Relaxed structures from a DFT study of a Si dangling bond (backed by two Si and one O) near the interface of HfO2 on Si(001)

They can include metastable forms and reference structures, such as a clean host or a free molecule. Learned potentials proposed many of the starting structures, and made any amorphous part.

A reaction's end (FH5Hf39O91Si104), relaxed in r2SCAN:
240
Lattice="10.8885 0 0 0 10.8885 0 -0.3885 -0.5417 31.6355" pbc="T T T"
O 6.769 9.795 0.089
O 1.399 9.429 0.2
O 1.309 4.223 0.274
Si 7.817 8.505 0.431
Si 0.2 10.537 0.437
Si 5.641 0.011 0.601
Si 2.463 3.075 0.558
Si 0.04 5.2 0.653
Si 7.645 3.138 0.839
Si 6.002 4.872 0.773
Si 2.419 8.312 0.776
Si 1.299 1.35 1.719
Si 9.457 9.519 1.809
Si 4.081 9.567 1.846
Si 4.083 4.081 1.931
Si 6.828 6.812 1.856
Si 9.435 4.057 2.021
Si 1.2 6.767 1.992
Si 6.737 1.405 2.089
Si 2.654 0.03 3.178
Si 10.834 2.624 3.224
Si 5.389 8.134 3.202
Si 8.168 -0.009 3.263
Si 2.688 5.452 3.263
Si 8.142 5.515 3.33
Si 10.736 8.17 3.278
Si 5.308 2.707 3.386
Si 9.484 1.333 4.647
Si 1.303 4.043 4.569
Si 6.722 4.119 4.635
Si 4.011 6.828 4.617
Si 6.749 9.506 4.569
Si 1.272 9.551 4.561
Si 3.952 1.326 4.668
Si 9.464 6.827 4.71
Si 5.368 -0.041 5.948
Si 2.618 8.177 5.941
Si -0.072 -0.025 5.991
Si 2.611 2.709 5.996
Si 8.085 2.715 5.957
Si -0.045 5.412 5.962
Si 5.347 5.457 5.991
Si 8.063 8.179 5.999
Si 6.711 1.342 7.315
Si 1.253 1.354 7.346
Si 3.983 4.076 7.343
Si 9.448 4.072 7.308
Si 1.284 6.792 7.33
Si 6.704 6.817 7.341
Si 3.988 9.51 7.308
Si 9.43 9.521 7.353
Si 8.08 5.438 8.648
Si 2.627 -0.016 8.656
Si 8.055 -0.014 8.704
Si 5.343 2.696 8.684
Si 10.777 2.714 8.686
Si 2.623 5.43 8.712
Si 10.779 8.136 8.689
Si 5.32 8.15 8.686
Si 3.949 1.335 10.037
Si 9.417 1.365 10.042
Si 6.718 4.091 10.001
Si 1.271 9.513 10.012
Si 1.238 4.061 10.064
Si 3.99 6.788 10.067
Si 9.414 6.768 10.051
Si 6.66 9.507 10.052
Si -0.083 -0.002 11.357
Si 5.275 -0.028 11.407
Si 2.591 2.683 11.418
Si 8.063 2.755 11.37
Si -0.121 5.416 11.431
Si 5.353 5.4 11.398
Si 7.993 8.094 11.384
Si 2.607 8.156 11.388
Si 6.618 1.438 12.648
Si 9.395 9.504 12.602
Si 3.978 4.042 12.745
Si 1.279 6.78 12.746
Si 1.232 1.331 12.811
Si 9.402 4.065 12.813
Si 6.663 6.732 12.825
Si 3.919 9.492 12.807
Si 8.015 0.046 13.819
Si -0.171 8.152 13.972
Si 2.675 5.416 14.11
Si 2.57 -0.029 14.206
Si -0.1 2.725 14.183
Si 5.299 2.698 14.152
Si 8.023 5.365 14.223
Si 5.245 8.081 14.153
Si 6.7 9.597 15.155
Si 9.255 1.324 15.31
Si 9.488 6.768 15.417
Si 1.143 9.423 15.442
Si 1.329 4.096 15.524
Si 3.978 1.309 15.576
Si 6.616 4.02 15.628
Si 3.941 6.728 15.652
Si 8.114 8.329 16.432
Si 10.331 10.593 16.55
Si 5.557 -0.021 16.748
Si 0.351 5.869 16.722
Si 1.997 7.62 16.667
Si 7.693 2.282 16.805
Si 2.912 2.961 16.897
Si 5.145 5.197 17.106
O 9.185 9.473 17.192
O 6.645 1.094 17.338
O 6.971 7.635 17.317
O 4.028 4.017 17.582
O 4.986 9.876 17.946
O 10.563 0.431 18.01
H 8.393 2.82 17.996
H 2.161 8.052 18.072
O -0.02 5.42 18.228
O 2.338 2.327 18.294
O 5.727 5.755 18.534
Hf 5.944 7.992 19.015
Hf 9.199 10.217 19.281
Hf 0.959 1.389 19.442
O 7.684 8.977 19.384
O 1.625 10.276 19.508
O 3.869 7.861 19.555
Hf 3.627 9.971 19.672
O 8.05 0.88 19.843
O 10.535 2.83 19.757
O 8.536 6.147 19.82
O 4.277 1.038 19.902
Hf 10.069 4.851 19.946
O 5.925 3 19.985
Hf 3.896 3.153 20.174
O 10.079 8.723 20.275
Hf 6.78 4.95 20.412
O 2.428 4.535 20.467
O 8.454 3.767 20.617
O 5.441 9.701 20.584
Hf 6.202 0.873 20.718
O 6.478 7.134 20.738
O 10.446 0.364 20.76
O 4.764 5.039 21.021
O 2.043 1.951 21.053
Hf 3.28 6.583 21.107
Hf 8.351 7.834 21.154
Hf 9.158 2 21.338
Hf 0.809 9.552 21.439
O 0.296 5.261 21.523
O 1.467 7.622 21.558
O 2.898 10.056 21.602
O 7.571 9.88 21.861
O 7.256 1.93 22.112
O 4.018 2.855 22.217
Hf 1.608 3.789 22.264
O 4.361 7.639 22.289
O 9.079 6.328 22.397
O 10.608 2.809 22.526
O 6.843 4.966 22.454
O 5.207 0.451 22.591
Hf 3.167 0.866 22.696
Hf 5.645 9.074 22.703
O 10.114 8.711 22.824
O 2.992 5.392 22.922
Hf 0.104 6.735 22.985
O 0.979 -0.297 23.239
Hf 4.988 4.5 23.209
O 7.362 7.955 23.239
O 9.141 0.767 23.374
O 1.979 2.228 23.652
Hf 8.56 9.741 23.689
Hf 6.736 1.482 24.02
O 0.801 5.008 24.036
Hf 7.754 6.004 23.999
Hf 0.145 1.461 24.055
O 6.083 3.278 24.331
O 1.584 7.666 24.319
O 3.223 -0.271 24.417
O 6.579 10.34 24.41
O 5.632 5.984 24.499
O 4.893 8.55 24.693
O 9.854 6.635 24.814
Hf 2.578 5.921 24.934
O 3.615 4.153 25.102
O 8.473 4.41 25.169
Hf 1.549 9.548 25.152
O 5.033 1.369 25.457
O 0.145 2.835 25.506
O 7.91 1.477 25.725
Hf 10.422 4.773 25.738
O 8.751 9.576 25.674
O 0.652 0.386 25.762
Hf 4.76 10.276 25.764
O 7.554 6.996 25.858
Hf 5.582 7.263 26.103
Hf 4.225 2.885 26.47
O 1.329 5.582 26.503
O 3.58 6.756 26.516
Hf 9.333 7.745 26.542
O 0.253 8.707 26.649
O 3.003 9.39 26.607
Hf 7.67 3.263 26.757
O 5.798 4.144 26.859
O 6.105 9.192 27
Hf 7.89 -0.162 27.266
Hf 0.332 1.803 27.335
O 9.645 3.346 27.317
O 2.338 2.683 27.358
O 9.819 5.962 27.484
O 4.315 0.422 27.798
O 9.702 0.454 27.852
O 7.006 1.703 27.972
Hf 2.152 6.567 28.087
O 5.953 6.755 28.162
O 8.82 8.867 28.187
O 1.289 0.217 28.507
Hf 2.93 9.915 28.497
O 4.599 2.94 28.719
O 7.71 4.342 28.674
Hf -0.215 9.698 28.693
Hf 5.725 4.831 28.808
O 3.533 5.279 28.79
O 1.542 8.409 28.878
Hf 9.919 4.574 29.005
O 6.856 -0.465 29.099
O 0.362 2.917 29.103
O 1.033 5.295 29.146
Hf 5.521 1.11 29.209
Hf 2.338 3.573 29.188
Hf 6.307 8.447 29.299
O 4.377 8.989 29.399
O 7.726 7.566 30.53
O 10.2 10.218 30.551
O 2.713 2.35 30.713
H 4.212 7.371 30.681
O 5.475 4.649 30.805
O 5.146 7.157 30.801
O 9.744 5.038 30.936
H 5.217 6.172 30.898
O 4.838 0.407 30.974
H 7.505 2.209 31.033
F 2.561 6.969 31.092

A reaction's end (FH5Hf39O91Si104), relaxed in r2SCAN:
240
Lattice="10.8885 0 0 0 10.8885 0 -0.3885 -0.5417 31.6355" pbc="T T T"
O 1.413 9.337 0.155
O 1.114 3.904 0.302
Si 7.702 8.342 0.382
Si 0.207 10.423 0.406
Si 2.38 2.865 0.507
Si 5.546 10.769 0.543
Si 0.032 5.083 0.645
Si 2.548 8.243 0.586
Si 7.565 3.149 0.742
Si 5.91 4.898 0.825
Si 9.409 9.392 1.702
Si 1.253 1.208 1.753
Si 1.3 6.682 1.823
Si 4.02 3.936 1.869
Si 6.778 6.754 1.92
Si 4.028 9.509 1.878
Si 6.706 1.333 1.953
Si 9.371 3.998 1.988
Si 10.764 8.048 3.139
Si 2.619 -0.054 3.212
Si 10.777 2.544 3.188
Si 2.677 5.358 3.195
Si 5.344 8.091 3.228
Si 8.143 10.804 3.158
Si 5.289 2.604 3.32
Si 8.111 5.431 3.341
Si 1.271 3.976 4.515
Si 1.228 9.436 4.522
Si 6.742 9.465 4.537
Si 9.44 1.243 4.597
Si 6.681 4.021 4.607
Si 3.975 6.73 4.59
Si 9.488 6.764 4.643
Si 3.942 1.258 4.651
Si 5.359 -0.1 5.933
Si 8.061 2.632 5.926
Si -0.055 5.344 5.927
Si 2.587 8.087 5.913
Si 8.076 8.122 5.94
Si 10.787 10.78 5.944
Si 2.593 2.656 5.955
Si 5.325 5.378 5.966
Si 1.235 1.285 7.293
Si 6.693 1.281 7.305
Si 3.957 4.015 7.324
Si 9.431 4.004 7.268
Si 1.263 6.72 7.315
Si 6.704 6.756 7.285
Si 3.969 9.437 7.27
Si 9.414 9.458 7.33
Si 2.614 -0.074 8.618
Si 10.769 2.653 8.648
Si 8.071 5.382 8.612
Si 5.317 8.089 8.645
Si 8.045 -0.071 8.686
Si 5.326 2.643 8.666
Si 2.61 5.373 8.7
Si 10.768 8.08 8.669
Si 3.933 1.279 10.012
Si 9.411 1.316 10.019
Si 1.224 4.002 10.042
Si 6.707 4.046 9.977
Si 3.986 6.74 10.042
Si 9.4 6.714 10.026
Si 1.262 9.464 9.989
Si 6.647 9.452 10.027
Si -0.086 -0.044 11.339
Si 8.059 2.715 11.349
Si 5.269 -0.072 11.386
Si 2.585 2.634 11.398
Si -0.128 5.371 11.41
Si 5.349 5.36 11.381
Si 7.988 8.048 11.363
Si 2.608 8.117 11.368
Si 6.614 1.399 12.63
Si 9.388 9.465 12.584
Si 3.971 4.001 12.726
Si 1.274 6.743 12.725
Si 1.229 1.291 12.798
Si 9.397 4.029 12.799
Si 6.659 6.696 12.81
Si 3.916 9.456 12.795
Si 8.014 0.012 13.807
Si -0.169 8.125 13.959
Si 5.301 2.67 14.139
Si 2.673 5.384 14.092
Si 5.25 8.054 14.143
Si 2.573 -0.059 14.199
Si -0.098 2.695 14.169
Si 8.023 5.34 14.212
Si 6.701 9.572 15.156
Si 9.258 1.296 15.295
Si 9.486 6.751 15.409
Si 1.141 9.4 15.437
Si 1.327 4.073 15.514
Si 3.98 1.289 15.57
Si 6.614 4.003 15.618
Si 3.941 6.702 15.634
Si 8.129 8.324 16.44
Si 10.341 10.585 16.558
Si 5.565 -0.029 16.749
Si 0.35 5.851 16.711
Si 2.001 7.596 16.658
Si 7.704 2.269 16.788
Si 2.918 2.95 16.892
Si 5.148 5.189 17.105
O 9.195 9.468 17.205
O 6.66 1.082 17.331
O 6.996 7.64 17.344
O 4.032 4.008 17.576
O 10.577 0.437 18.013
H 8.412 2.809 17.974
O 4.998 9.885 17.964
H 2.179 8.02 18.064
O -0.026 5.42 18.222
O 2.335 2.326 18.286
O 5.72 5.764 18.532
Hf 5.945 8.02 19.018
Hf 9.203 10.252 19.294
O 7.674 9.026 19.407
Hf 0.965 1.42 19.457
O 1.637 10.309 19.54
O 3.875 7.902 19.576
Hf 3.642 10.016 19.701
O 10.544 2.863 19.776
O 8.552 6.189 19.844
O 8.062 0.921 19.867
O 4.302 1.078 19.921
O 5.938 3.041 20.017
Hf 10.08 4.888 19.959
Hf 3.91 3.191 20.204
O 10.072 8.769 20.307
Hf 6.788 4.984 20.429
O 2.44 4.58 20.483
O 8.467 3.808 20.638
O 5.442 9.742 20.624
O 6.479 7.157 20.732
O 10.455 0.403 20.776
Hf 6.222 0.899 20.756
O 4.772 5.084 21.045
O 2.057 1.996 21.064
Hf 3.295 6.636 21.134
Hf 8.338 7.877 21.165
Hf 9.176 2.04 21.364
O 0.301 5.317 21.537
Hf 0.822 9.607 21.472
O 1.479 7.676 21.578
O 2.917 10.102 21.633
O 7.55 9.965 21.898
O 7.273 1.976 22.147
O 4.026 2.906 22.244
Hf 1.617 3.848 22.28
O 4.38 7.689 22.321
O 9.086 6.396 22.419
O -0.267 2.864 22.547
O 6.852 5.018 22.475
O 5.209 0.513 22.633
Hf 3.163 0.916 22.73
Hf 5.636 9.148 22.752
O 2.997 5.449 22.944
O 10.131 8.784 22.856
Hf 0.112 6.799 23.001
Hf 4.99 4.56 23.228
O 7.36 8.018 23.245
O 1.026 -0.219 23.26
O 9.18 0.813 23.385
O 1.993 2.298 23.672
Hf 8.569 9.804 23.707
Hf 6.725 1.55 24.047
Hf 7.77 6.059 24.017
Hf 0.165 1.523 24.085
O 0.807 5.076 24.053
O 1.593 7.749 24.336
O 6.08 3.344 24.362
O 3.261 -0.201 24.467
O 5.643 6.047 24.514
O 6.587 10.419 24.469
O 4.901 8.642 24.74
O 9.867 6.694 24.829
Hf 2.573 6.006 24.961
O 3.625 4.239 25.136
O 8.491 4.468 25.188
Hf 1.598 9.616 25.213
O 0.201 2.9 25.544
O 5.023 1.47 25.563
O 7.939 1.549 25.727
O 8.78 9.645 25.692
O 0.678 0.442 25.782
Hf 10.447 4.836 25.764
Hf 4.779 10.369 25.841
O 7.564 7.072 25.857
Hf 5.583 7.32 26.1
Hf 4.215 3.016 26.536
O 1.34 5.675 26.534
O 3.578 6.879 26.504
Hf 9.343 7.796 26.551
O 0.265 8.766 26.674
O 3.032 9.53 26.709
Hf 7.701 3.31 26.776
O 5.835 4.212 26.914
O 6.151 9.247 27.052
Hf 7.953 -0.084 27.282
O 9.664 3.399 27.333
Hf 0.408 1.863 27.365
O 2.401 2.705 27.442
O 9.803 6.013 27.49
O 4.442 0.406 27.926
O 9.759 0.505 27.86
O 7.061 1.744 27.989
O 5.977 6.795 28.145
Hf 2.234 6.597 28.154
O 8.823 8.898 28.213
O 1.355 0.238 28.501
O 3.601 5.214 28.596
Hf 3.024 9.975 28.642
O 7.727 4.376 28.742
Hf -0.14 9.729 28.662
Hf 5.788 4.917 28.829
O 4.72 2.988 28.902
O 1.604 8.489 28.886
Hf 9.955 4.625 29.014
O 0.373 2.973 29.122
O 1.039 5.362 29.149
O 6.955 -0.4 29.164
Hf 6.399 8.544 29.192
Hf 5.611 1.191 29.298
Hf 2.337 3.604 29.358
O 4.416 8.701 29.396
O 7.481 7.327 30.473
H 3.603 7.79 30.485
O 10.232 10.188 30.529
O 2.552 2.043 30.65
O 4.716 0.199 30.86
H 7.398 2.247 30.913
H 4.174 5.019 30.878
O 5.203 4.965 30.892
O 9.742 5.005 30.95
O 2.954 7.154 30.889
F 2.838 4.625 31.069
O 6.205 9.034 31.63

A reaction's end (FH5Hf39O91Si104), relaxed in r2SCAN:
240
Lattice="10.8885 0 0 0 10.8885 0 -0.3885 -0.5417 31.6355" pbc="T T T"
O 6.561 9.595 0.018
O 1.366 9.421 0.231
O 1.12 3.98 0.321
Si 7.68 8.377 0.396
Si 0.149 10.511 0.429
Si 2.39 2.947 0.53
Si 5.512 10.788 0.525
Si -0.002 5.122 0.652
Si 7.569 3.15 0.771
Si 5.947 4.915 0.76
Si 2.447 8.369 0.803
Si 9.369 9.446 1.721
Si 1.238 1.284 1.759
Si 4.039 4.004 1.873
Si 1.224 6.715 1.91
Si 6.748 6.781 1.913
Si 6.666 1.352 1.956
Si 9.356 4.033 2.01
Si 4.031 9.586 1.953
Si 2.586 0.018 3.245
Si 8.103 -0.049 3.178
Si 10.769 2.598 3.212
Si 2.668 5.394 3.219
Si 10.705 8.111 3.188
Si 5.269 2.644 3.327
Si 8.085 5.474 3.346
Si 5.335 8.114 3.253
Si 1.262 4.018 4.542
Si 1.204 9.486 4.546
Si 9.416 1.285 4.602
Si 6.665 4.056 4.615
Si 3.954 6.77 4.614
Si 6.721 9.496 4.562
Si 3.925 1.314 4.676
Si 9.447 6.799 4.673
Si 5.336 -0.063 5.948
Si 8.043 2.672 5.938
Si -0.074 5.386 5.943
Si 2.566 8.13 5.931
Si 10.758 -0.063 5.961
Si 2.576 2.699 5.984
Si 5.308 5.41 5.978
Si 8.047 8.157 5.971
Si 1.215 1.32 7.31
Si 6.677 1.316 7.316
Si 9.416 4.039 7.28
Si 3.944 4.053 7.345
Si 1.245 6.758 7.33
Si 6.68 6.786 7.307
Si 3.95 9.475 7.287
Si 9.396 9.494 7.348
Si 2.595 -0.041 8.633
Si 8.055 5.413 8.625
Si 8.026 -0.037 8.699
Si 5.312 2.675 8.68
Si 10.751 2.687 8.662
Si 2.593 5.41 8.714
Si 5.296 8.121 8.66
Si 10.751 8.114 8.684
Si 3.919 1.309 10.023
Si 9.396 1.345 10.03
Si 6.695 4.074 9.989
Si 9.386 6.743 10.037
Si 1.248 9.493 10.002
Si 6.632 9.481 10.038
Si 1.21 4.033 10.052
Si 3.97 6.77 10.056
Si -0.1 -0.016 11.348
Si 5.254 -0.046 11.394
Si 2.571 2.663 11.407
Si 8.047 2.741 11.359
Si -0.141 5.398 11.419
Si 5.337 5.386 11.389
Si 2.593 8.144 11.379
Si 7.973 8.075 11.372
Si 6.603 1.422 12.635
Si 9.378 9.488 12.591
Si 3.962 4.025 12.733
Si 1.264 6.764 12.733
Si 1.217 1.316 12.805
Si 9.387 4.052 12.806
Si 6.647 6.719 12.818
Si 3.905 9.479 12.802
Si 8.005 0.036 13.811
Si 10.709 8.143 13.962
Si 5.291 2.689 14.141
Si 2.665 5.405 14.098
Si 5.239 8.075 14.149
Si 2.563 -0.037 14.202
Si -0.108 2.717 14.176
Si 8.014 5.359 14.216
Si 6.696 9.59 15.155
Si 9.25 1.316 15.303
Si 9.482 6.764 15.411
Si 1.135 9.416 15.435
Si 1.324 4.088 15.517
Si 3.975 1.302 15.57
Si 6.608 4.016 15.618
Si 3.934 6.719 15.641
Si 8.122 8.334 16.434
Si 10.335 10.596 16.552
Si 5.561 -0.019 16.748
Si 0.349 5.865 16.711
Si 1.994 7.614 16.661
Si 7.694 2.284 16.795
Si 2.916 2.959 16.891
Si 5.145 5.199 17.103
O 9.19 9.478 17.196
O 6.648 1.097 17.333
O 6.985 7.643 17.327
O 4.031 4.016 17.575
O 10.579 0.436 18.01
H 8.397 2.827 17.983
O 4.997 9.885 17.954
H 2.165 8.044 18.066
O -0.019 5.422 18.22
O 2.344 2.323 18.285
O 5.726 5.764 18.527
Hf 5.954 8.01 19.016
Hf 9.212 10.24 19.289
O 7.689 9.005 19.392
Hf 0.973 1.406 19.45
O 1.645 10.297 19.527
O 3.884 7.89 19.562
Hf 3.649 10.002 19.69
O 10.554 2.85 19.768
O 8.553 6.17 19.826
O 8.068 0.907 19.857
O 4.309 1.063 19.912
Hf 10.085 4.873 19.95
O 5.949 3.024 20.002
Hf 3.92 3.174 20.187
O 10.088 8.751 20.288
Hf 6.8 4.969 20.418
O 2.451 4.559 20.466
O 8.475 3.789 20.629
O 5.456 9.726 20.607
Hf 6.228 0.889 20.747
O 6.49 7.146 20.731
O 10.463 0.387 20.77
O 4.785 5.066 21.029
O 2.065 1.974 21.056
Hf 3.308 6.617 21.116
Hf 8.355 7.863 21.155
Hf 9.182 2.023 21.355
O 0.316 5.294 21.521
Hf 0.832 9.586 21.459
O 1.491 7.654 21.56
O 2.925 10.083 21.621
O 7.578 9.93 21.875
O 7.282 1.955 22.141
O 4.036 2.883 22.225
Hf 1.627 3.819 22.261
O 4.386 7.671 22.31
O 9.101 6.367 22.397
O -0.256 2.838 22.538
O 6.869 4.987 22.462
O 5.223 0.484 22.622
Hf 3.18 0.89 22.722
Hf 5.658 9.121 22.734
O 10.142 8.754 22.832
O 3.01 5.426 22.915
Hf 0.123 6.776 22.982
Hf 5.006 4.532 23.209
O 7.381 7.99 23.232
O 1.035 -0.25 23.253
O 9.183 0.793 23.381
O 2.006 2.27 23.66
Hf 8.584 9.777 23.699
O 0.822 5.047 24.028
Hf 7.791 6.033 24
Hf 0.178 1.491 24.07
Hf 6.759 1.52 24.051
O 6.067 3.304 24.349
O 1.604 7.727 24.319
O 6.621 10.386 24.44
O 3.273 -0.228 24.464
O 5.674 6.018 24.498
O 4.928 8.616 24.726
O 9.888 6.669 24.813
Hf 2.59 5.978 24.913
O 3.645 4.219 25.094
O 8.501 4.441 25.181
Hf 1.619 9.588 25.214
O 5.063 1.417 25.547
O 0.208 2.868 25.524
O 7.957 1.526 25.738
Hf 10.459 4.805 25.74
O 8.823 9.629 25.683
O 0.694 0.412 25.774
O 7.597 7.054 25.837
Hf 4.789 10.328 25.839
Hf 5.618 7.289 26.084
Hf 4.264 2.99 26.48
O 1.36 5.635 26.495
O 3.602 6.848 26.451
Hf 9.37 7.783 26.542
O 0.308 8.723 26.685
O 3.048 9.484 26.715
Hf 7.722 3.304 26.799
O 5.856 4.181 26.902
O 6.197 9.232 27.022
Hf 7.97 -0.1 27.277
Hf 0.43 1.836 27.348
O 9.702 3.385 27.326
O 2.427 2.691 27.381
O 9.845 5.998 27.476
O 4.444 0.377 27.907
O 9.78 0.491 27.857
O 7.065 1.734 27.992
Hf 2.24 6.613 28.054
O 6.027 6.769 28.118
O 8.855 8.886 28.203
O 1.38 0.215 28.507
O 3.615 5.263 28.591
O 7.764 4.366 28.712
Hf -0.118 9.72 28.675
Hf 3.062 9.916 28.67
O 4.68 2.969 28.846
Hf 5.791 4.909 28.855
O 1.614 8.448 28.917
Hf 9.988 4.622 28.997
O 0.43 2.978 29.094
O 6.951 -0.41 29.152
O 1.095 5.378 29.152
Hf 6.405 8.52 29.167
Hf 5.601 1.173 29.269
Hf 2.397 3.586 29.269
O 4.452 8.659 29.318
O 7.501 7.371 30.494
O 10.221 10.219 30.529
O 2.595 2.151 30.679
O 4.657 0.168 30.818
O 5.38 4.884 30.839
H 7.424 2.241 30.949
O 9.758 5.037 30.93
H 3.806 5.037 30.962
H 2.353 5.606 30.985
O 2.849 4.785 31.095
F 2.799 7.282 31.099

A reaction's end (FH5Hf39O91Si104), relaxed in r2SCAN:
240
Lattice="10.8885 0 0 0 10.8885 0 -0.3885 -0.5417 31.6355" pbc="T T T"
O 1.475 9.281 0.136
O 1.417 4.099 0.17
Si 7.869 8.312 0.324
Si 2.552 2.92 0.428
Si 0.275 10.376 0.418
Si 5.681 10.719 0.52
Si 6.135 4.5 0.593
Si 0.156 5.062 0.637
Si 2.567 8.18 0.63
Si 7.866 2.892 0.845
Si 6.873 6.555 1.635
Si 1.397 1.201 1.655
Si 9.506 9.337 1.741
Si 4.19 3.874 1.828
Si 4.157 9.419 1.82
Si 1.355 6.636 1.901
Si 6.852 1.174 2.02
Si 9.586 3.896 2.022
Si 5.495 7.929 3.082
Si 2.738 10.779 3.137
Si 0.075 2.46 3.205
Si 2.809 5.282 3.173
Si 8.205 5.363 3.224
Si 10.834 8.001 3.19
Si 8.26 10.683 3.233
Si 5.404 2.504 3.298
Si 1.416 3.903 4.521
Si 6.796 3.959 4.545
Si 4.108 6.67 4.538
Si 6.825 9.311 4.504
Si 1.337 9.407 4.496
Si 4.038 1.177 4.625
Si 9.57 1.177 4.596
Si 9.531 6.676 4.62
Si 8.163 2.574 5.891
Si 0.028 5.271 5.889
Si 5.434 5.305 5.926
Si 2.7 8.031 5.862
Si 8.15 8.024 5.948
Si 5.448 10.682 5.887
Si 2.708 2.574 5.959
Si 0.007 10.72 5.951
Si 9.516 3.943 7.25
Si 1.325 1.229 7.3
Si 6.781 1.206 7.253
Si 4.062 3.954 7.304
Si 1.348 6.666 7.264
Si 6.776 6.677 7.29
Si 4.05 9.373 7.254
Si 9.496 9.391 7.31
Si 2.695 -0.14 8.612
Si -0.045 2.597 8.641
Si 5.418 2.57 8.639
Si 8.15 5.311 8.606
Si -0.037 8.014 8.643
Si 5.386 8.025 8.637
Si 8.121 -0.131 8.661
Si 2.686 5.316 8.664
Si 4.007 1.228 9.995
Si 9.471 1.264 10.006
Si 1.292 3.96 10.025
Si 6.776 3.981 9.967
Si 4.04 6.687 10.029
Si 9.471 6.662 10.008
Si 1.324 9.409 9.976
Si 6.711 9.403 10.011
Si -0.03 -0.096 11.326
Si 8.117 2.658 11.348
Si 8.05 7.997 11.344
Si 5.328 -0.122 11.378
Si 2.648 2.585 11.378
Si -0.068 5.324 11.401
Si 5.403 5.303 11.363
Si 2.659 8.065 11.362
Si 6.657 1.357 12.63
Si 9.432 9.424 12.574
Si 4.015 3.96 12.717
Si 1.314 6.707 12.726
Si 1.28 1.25 12.782
Si 9.444 3.989 12.792
Si 6.705 6.653 12.791
Si 3.959 9.415 12.788
Si 8.049 -0.039 13.803
Si -0.134 8.095 13.961
Si 5.338 2.636 14.139
Si 2.706 5.341 14.084
Si 5.29 8.009 14.129
Si 2.611 -0.097 14.2
Si -0.053 2.652 14.155
Si 8.06 5.303 14.205
Si 6.716 9.54 15.158
Si 9.29 1.262 15.275
Si 9.499 6.734 15.407
Si 1.162 9.379 15.449
Si 1.344 4.048 15.509
Si 4.001 1.272 15.575
Si 6.638 3.982 15.622
Si 3.964 6.669 15.62
Si 8.138 8.303 16.457
Si 2.022 7.561 16.647
Si 10.348 10.564 16.572
Si 0.357 5.83 16.706
Si 5.583 -0.045 16.751
Si 7.739 2.244 16.768
Si 2.923 2.933 16.896
Si 5.155 5.173 17.111
O 9.196 9.455 17.221
O 6.706 1.047 17.315
O 7.005 7.635 17.374
O 4.037 3.992 17.581
O 10.541 0.454 18.017
H 8.455 2.773 17.954
O 4.996 9.898 17.981
H 2.208 7.97 18.056
O -0.047 5.427 18.218
O 2.31 2.335 18.29
O 5.693 5.772 18.541
Hf 5.908 8.036 19.015
Hf 9.141 10.308 19.294
O 7.606 9.083 19.424
Hf 0.912 1.464 19.461
O 1.597 10.352 19.547
O 3.84 7.947 19.58
Hf 3.607 10.062 19.715
O 10.48 2.897 19.768
O 8 0.973 19.903
O 4.27 1.119 19.944
O 8.515 6.236 19.859
Hf 10.033 4.925 19.956
O 5.887 3.094 20.061
Hf 3.862 3.234 20.219
O 10.009 8.826 20.298
O 2.381 4.621 20.484
Hf 6.734 5.02 20.467
O 8.418 3.856 20.664
O 6.432 7.186 20.74
O 5.374 9.782 20.673
O 10.398 0.45 20.776
Hf 6.173 0.922 20.821
O 1.999 2.035 21.073
O 4.707 5.146 21.062
Hf 3.232 6.694 21.136
Hf 8.284 7.931 21.17
Hf 9.104 2.086 21.382
O 0.239 5.369 21.54
Hf 0.762 9.66 21.466
O 1.408 7.728 21.576
O 2.857 10.147 21.642
O 7.462 10.057 21.921
O 7.204 2.037 22.217
O 3.936 2.978 22.261
Hf 1.567 3.906 22.29
O 4.317 7.738 22.337
O 9.011 6.44 22.429
O 10.573 2.918 22.53
O 6.773 5.01 22.526
O 5.125 0.575 22.675
Hf 3.088 0.96 22.744
O 10.046 8.835 22.838
Hf 5.559 9.201 22.795
O 2.904 5.546 22.938
Hf 0.036 6.856 22.996
Hf 4.874 4.649 23.248
O 7.292 8.08 23.234
O 0.967 -0.168 23.261
O 9.132 0.861 23.388
O 1.932 2.352 23.692
Hf 8.495 9.866 23.723
Hf 7.685 6.124 24.019
Hf 0.09 1.583 24.065
Hf 6.623 1.609 24.117
O 0.735 5.157 24.069
O 1.498 7.846 24.341
O 6.53 -0.415 24.479
O 3.191 -0.17 24.486
O 5.806 3.359 24.489
O 5.586 6.106 24.529
O 9.8 6.775 24.842
O 4.841 8.658 24.796
Hf 2.484 6.124 24.987
O 3.505 4.385 25.086
O 8.395 4.552 25.205
Hf 1.519 9.703 25.207
O 0.042 2.966 25.497
O 4.992 1.423 25.638
O 8.717 9.737 25.711
O 0.57 0.502 25.777
O 7.837 1.662 25.774
Hf 10.367 4.921 25.768
O 7.503 7.156 25.84
Hf 4.701 10.359 25.907
Hf 5.54 7.323 26.183
Hf 4.252 3.121 26.39
Hf 9.261 7.872 26.55
O 1.258 5.76 26.553
O 3.507 6.916 26.588
O 0.175 8.84 26.727
O 2.927 9.598 26.741
Hf 7.608 3.478 26.855
O 5.771 4.43 26.922
O 6.108 9.31 27.07
Hf 7.814 0.056 27.289
Hf 0.274 1.939 27.313
O 2.259 2.787 27.258
O 9.61 3.493 27.34
O 9.747 6.108 27.516
O 9.648 0.566 27.885
O 6.95 1.907 28.041
O 4.388 0.409 28.051
Hf 2.137 6.668 28.204
O 6.013 6.901 28.188
O 8.662 8.965 28.231
O 1.259 0.309 28.508
O 4.463 3.025 28.508
Hf 2.918 10.088 28.65
O 7.694 4.505 28.726
Hf -0.235 9.798 28.653
O 3.505 5.307 28.79
O 1.55 8.544 28.926
Hf 9.88 4.685 29.031
Hf 5.657 4.968 28.978
O 0.331 2.982 29.092
Hf 2.317 3.588 29.117
O 6.84 -0.256 29.157
O 0.994 5.356 29.154
Hf 6.625 8.591 29.204
Hf 5.507 1.419 29.382
O 4.411 8.792 29.428
H 4.068 8.123 30.045
O 7.865 7.482 30.414
O 2.769 2.224 30.552
O 5.599 3.644 30.606
F 5.286 6.253 30.576
O 10.238 10.139 30.559
H 3.673 6.495 30.945
O 2.83 6.995 30.865
O 4.799 0.275 30.959
O 9.775 4.97 30.997
H 7.79 1.931 31.065
O 6.312 8.976 31.523
